{"compound": "unsupported (-111) nanosheet comprising 6 cationic layers of m-ZrO2 (P21/c)", "system": "bare, doped with 1 Sn for Zr per 44 Å² cell, dopants in the second cation layer", "method": "r2SCAN+rVV10", "remark": "this method missed its lab check", "segregation energy from the film's middle (negative if favorable) [eV per Sn]": -0.052}